Computed values

Calculations on magnesium- and zirconium-codoped wurtzite AlN, with 16.7% and 16.7% of cation sites occupied, respectively (uniform switching path through layered-hexagonal, (0001) film, ε_biax = +1%, one quasirandom Al32Mg8Zr8N48 cell) with r2SCAN+rVV10 (remark: this method missed its lab check; real films switch at far lower fields) yield an intrinsic switching field from the maximum slope of the energy path, forward of 20.0 MV/cm and an ideal coercive field from the steepest point of the switching energy profile, backward of 19.4 MV/cm. Calculations on an O atom (bonded to 3 Ga; 3.68 Å from the defect) at an O vacancy holding one H (charge -1; as H on metal; the missing O was bonded to 3 Ga; nearest metals Ga at 2.0 Å, Ga at 2.0 Å, Ga at 2.6 Å, Ga at 2.7 Å and Ga at 3.0 Å) in amorphous Ga2O3 with DFT-r2SCAN (remark: such values missed their lab check; a learned potential made the glass; metals trap two of the electrons) yield a ¹⁷O C_Q of 5.46 MHz and an asymmetry parameter η of the electric field gradient tensor of 0.20.